Calculated properties

At the DFT (r2SCAN) level, tetragonal intermetallic PrAgAl$_{3}$ in I4mm (+0.75% isotropic strain within the (100) plane) shows a magnetic moment per atom of 0.48 μ_B/atom.

According to DFT-PBEsol, orthorhombic magnesium zinc sulfide (MgZn$_{5}$S$_{6}$) in C222 (under uniaxial strain of -2% in the [001] direction) has an average volume per atom of 19.7 Å³/atom.

At the WC level, cubic intermetallic AgNiSn in F$\bar{4}$3m shows an average volume per atom of 17.8 Å³/atom.

At the MS-B86bl level, Co2B3 in P63/mmc shows an average volume per atom of 7.9 Å³/atom.